First-principles data

According to RPBE, a Sc substitutional on Nb (Sc_Nb) in NbSF2 (space group P4/mmm) (1 in 8) (remark: doubtful) has a DOS near EF (about ±0.4 eV) of 0.393 states/eV per atom.

According to r2SCAN, Zn substituting for Al in Heusler TiRu2Al (space group Fm-3m) (1 in 8) (remark: doubtful) has a DOS near EF (about ±0.4 eV) of 0.746 states/eV per atom.

According to LDA (VWN), Ta4CN2 (space group I4/mmm) has a DOS near EF (about ±0.4 eV) of 0.429 states/eV per atom.

According to r2SCAN, a neutral vacancy on the Al sublattice (V_Al) (next to 10 Al and 2 Co) in Al5Co (space group P2/m) (36-atom cell) has a DOS near EF (about ±0.4 eV) of 0.396 states/eV per atom.